C15 V2Ta (No. 227) was studied in r²SCAN, where its ΔHf equals -0.12 eV/atom.